DFT results

Sn_4 cluster on Mo(110) with a 1/2 ML (2×1) O overlayer in threefold hollows, minimum-energy configuration found, non-reacted with the surface by PBEsol (remark: the same calculation in r2SCAN+rVV10 missed its lab check; a larger cell may hold a lower, longer shape; the program warned about an electronic state) -> binding energy per atom against free atoms (positive if bound) 3.60 eV
a 2-atom Nb cluster on bare MgO(100), lowest form found, unreacted with the surface by PBEsol (remark: the same calculation in r2SCAN+rVV10 missed its lab check; the program warned about an electronic state; a cluster changed between flat and heaped in this method; the heaped form may be barely stable, or a saddle) -> binding energy per atom against free atoms (positive if bound) 4.02 eV
6-atom Nb cluster on CH$_{3}$-terminated Si(111), with one CH$_{3}$ per top-layer Si atom, minimum-energy configuration found, non-reacted with the surface by rev-vdW-DF2 (remark: the same calculation in r2SCAN+rVV10 missed its lab check; may include a change of the surface itself; rests on an intact structure that is metastable against reacting with the surface; the program warned about an electronic state) -> binding energy per atom against free atoms (positive if bound) 4.55 eV
Sn_3 cluster on a 1T-SnS$_{2}$ monolayer, minimum-energy configuration found, non-reacted with the surface by PBEsol (remark: the same calculation in r2SCAN+rVV10 missed its lab check; the program warned about an electronic state) -> binding energy per atom against free atoms (positive if bound) 2.94 eV
Pt5 cluster adsorbed on monolayer MoSe$_{2}$, minimum-energy configuration found, non-reacted with the surface by PBEsol (remark: the same calculation in r2SCAN+rVV10 missed its lab check; the program warned about an electronic state) -> binding energy per atom against free atoms (positive if bound) 4.25 eV
Sn_3 on β-Si$_{3}$N$_{4}$(10$\bar{1}$0) (4.5 NH$_{2}$ nm⁻² and 4.5 NH nm⁻²), minimum-energy configuration found, non-reacted with the surface by rev-vdW-DF2 (remark: the same calculation in r2SCAN+rVV10 missed its lab check; the program warned about an electronic state) -> binding energy per atom against free atoms (positive if bound) 2.26 eV
Nb_4 cluster on the clean GaAs(110) surface, minimum-energy configuration found, non-reacted with the surface by rev-vdW-DF2 (remark: the same calculation in r2SCAN+rVV10 missed its lab check; a much lower form counts as reacted only by a slightly stretched bond; a larger cell may hold a lower, longer shape; rests on an intact structure that is metastable against reacting with the surface; the program warned about an electronic state; a cluster reacted with the surface in this method; the flat form isn't level) -> binding energy per atom against free atoms (positive if bound) 5.82 eV
6-atom antimony cluster adsorbed on the α-cristobalite SiO$_{2}$(101) surface bearing 2.4 trimethylsiloxy and 2.4 OH groups per nm², minimum-energy configuration found, non-reacted with the surface by rev-vdW-DF2 (remark: the same calculation in r2SCAN+rVV10 missed its lab check; may include a change of the surface itself) -> binding energy per atom against free atoms (positive if bound) 2.47 eV, energy to split into adsorbed clusters of 4 and 2 atoms 1.14 eV, energy to split into adsorbed clusters of 3 and 3 atoms 2.64 eV